First-principles data

DFT-r2SCAN predicts that hcp elemental lithium (No. 194) (remark: doubtful: it includes the strain energy of another functional's geometry) has an energy relative to the face-centred cubic (fcc) structure of 0.30 meV/atom. EAM (force field) gives Al (P6/mmm) an energy relative to the face-centred cubic (fcc) structure of 128.4 meV/atom.